Formula & Space group & Theory & Result \\
\hline
Gd$_{2}$GeO$_{5}$ & P2$_{1}$/c, No. 14 & r²SCAN & germanium 4p occupation number per atom 1.0; centroid of the occupied Ge 4p PDOS (E$_{VBM}$ = 0) -3.74 eV; oxygen 2p occupation number per atom 4.9; centroid of the occupied O 2p PDOS (E$_{VBM}$ = 0) -1.94 eV \\
WMo$_{2}$Te$_{6}$ & P3m1, No. 156 & r2SCAN+rVV10 & electron effective mass for density of states calculations 2.2 m₀; effective density of states for electrons at T = 300 K 8.1e+19 cm^-3; energy separation between the two lowest conduction bands 0.00 eV; hole effective mass 0.88 m₀; m$_{h}$* (DOS) 1.6 m₀; 300 K effective density of valence-band states N$_{V}$ 5e+19 cm^-3 \\
La$_{5}$Y$_{3}$Sb$_{8}$ & R$\bar{3}$m, No. 166 & r2SCAN+rVV10 & volume per atom 32.8 Å^3/atom \\
K$_{2}$NaTaTe$_{4}$ & I$\bar{4}$2m, No. 121 & r2SCAN+rVV10 & principal component of the electric field gradient at the tellurium site 2.73 ×10²¹ V/m²; EFG asymmetry parameter η at the Te site 0.08 \\